Simulation summary

ωB97X-D3(BJ) predicts that gaseous Si(OMe)3(acac) (name: (acetylacetonato)trimethoxysilane) has a shortest Si-O distance (center to ligand) of 1.641 Å, a longest Si-O distance (center to ligand) of 1.972 Å, a smallest O-Si-O angle of 81 degrees and a largest O-Si-O angle of 177 degrees.